Simulation summary

Crystal, Symmetry, System, Theory, Remark, Result
Cd₃Zn₃Se₅Te, Cm, -, PET-MAD-S 1.6+D3(BJ) (machine-learned potential), -, volume per atom 26.2 Å^3/atom
Sr₆Cu₅AgZn₆, P-6, -, HSE06, doubtful: it includes the strain energy of another functional's geometry, "energy of mixing ΔE_mix (reference states: SrAgZn and SrCuZn, both in space group P-62m) -0.166 meV atom⁻¹"
V2Pt3S3Se7, Cm, "sheet, 1 layer", HSE06+D3(BJ), -, calculated VBM–CBM gap 0.90 eV
YRh₄Ga₂Al, R-3m, "V(Rh)⁰ (11-fold site), 32-atom cell", r2SCAN, -, density of electronic states g(E) within roughly 0.4 eV on either side of the Fermi level 0.306 states/eV per atom
Ag₂Cu₂AlInGa₂Se₄Te₄, C2, -, PET-MAD-S 1.6 (machine-learned potential), -, bulk modulus 51 GPa
TaMoN, P4/nmm, "(110) face, 10.8 Å film", MS-B86bl, -, density of electronic states g(E) within roughly 0.2 eV on either side of the Fermi level 0.363 states/eV per atom
Mn2CoPt2Ni11, Pmmm, "neutral Mn vacancy (next to 12 Ni), 32-atom cell", PBEsol, -, mean outward relaxation of the nearest neighbours around the defect -0.035 Å; max. displacement of host atoms 0.052 Å
Ca₃W₂N₆, I4/mmm, "(101) face, 11.4 Å film", HISS+SOC, -, calculated VBM–CBM gap 1.56 eV
TaS₂H, R3m, "nanosheet, 2 layers", TASK, -, E_vac − E_VBM 6.66 eV
Ba₂GaBi₅, I4mm, "Sn(Bi) (12-fold site), 1 in 20", TM, doubtful, density of electronic states g(E) within roughly 0.4 eV on either side of the Fermi level 0.470 states/eV per atom
RbLaSe₂, R-3m, "(11-20) face, 13.2 Å film", HSEsol, -, E_vac − E_VBM 4.84 eV
Al₂GeSe, I-42d, "(110) face, 4.1 Å film", SOGGA, -, calculated VBM–CBM gap 1.31 eV
MoCuAl₁₀, P-1, "V(Al)⁰ (next to 10 Al, 1 Cu and 1 Mo), 36-atom cell", HISS, -, density of electronic states g(E) within roughly 0.4 eV on either side of the Fermi level 0.367 states/eV per atom
cubic potassium hexabromoiridate(IV), -, "(111) face, 5.9 Å film", MACE-MPA-0 (machine-learned potential), -, surface energy γ 0.00 J/m²
Pb4Zn3SnSe4Te4, C2/m, -, r2SCAN, -, formation enthalpy -0.40 eV/atom
Mg₄RhGa, I4/mcm, "Cd(Ga), 1 in 4", PBEsol, doubtful, substitution energy 0.34 eV
CuSbTe, Pnma, -, LDA, doubtful: it includes the strain energy of another functional's geometry, formation enthalpy 0.01 eV/atom
Pd₅Au₆, C2/m, "Pt(Pd) (next to 6 Au and 6 Pd), 1 in 15", optPBE-vdW, doubtful: it includes the strain energy of another functional's geometry, substitution energy 0.13 eV
ScOCl, -, "Br substituting for Cl in a sheet, 1 in 8", rSCAN, doubtful: it includes the strain energy of another functional's geometry, substitution energy 0.45 eV
PdTe₅, P2/m, "(100) face, 5.1 Å film", r2SCAN+SOC, -, work function Φ 4.87 eV
La₅PAs₄, Immm, "(100) face, 8.6 Å film", HSE03+SOC, doubtful: this k-mesh is coarse for a metal, electron affinity (EA) 3.19 eV
TiNbNi₂Zn₂, P-3m1, -, PBEsol, -, bulk modulus 172 GPa
Sc₄CP₂, Pbam, -, r2SCAN+D3(BJ), -, formation enthalpy -1.29 eV/atom
CdHgSSe, Cm, "As substituting for S (site 1 of 4), 1 in 8", r2SCAN, -, substitution energy 1.75 eV
Nb2Ti3C5, C2/m, -, PBEsol, -, density of electronic states g(E) within roughly 0.2 eV on either side of the Fermi level 0.286 states/eV per atom
Ba₄Sr₈MgIn₃, I4mm, -, HSE06, -, calculated VBM–CBM gap 0.00 eV
Fe2AgAl3, P4/mmm, "(101) surface, 10.9 Å film", MACE-MPA-0 (machine-learned potential), -, surface energy γ 1.71 J/m²
SrCa₂YPd, P2/m, "Pt(Pd), 1 in 6", r2SCAN, -, density of electronic states g(E) within roughly 0.4 eV on either side of the Fermi level 0.828 states/eV per atom
Ta₅Ni₈, R-3m, "(10-11) face, 12.2 Å film", MACE-MPA-0 (machine-learned potential), -, surface energy γ 2.44 J/m²
Cs3Li3Fe3AsS5, P1, far pair, HSE06, -, calculated ε(lowest unoccupied) − ε(highest occupied) 1.070 eV; total spin moment per cell 26 Bohr magnetons; maximum local spin moment 3.646 Bohr magnetons
Cd₇S₆Se, R3m, "Te(S) (site 2 of 6), 1 in 18", AM05, doubtful: it includes the strain energy of another functional's geometry, substitution energy 0.77 eV
HfNi₂Si₂, I4/mmm, "Mn(Ni), 1 in 10", r2SCAN, -, substitution energy 1.07 eV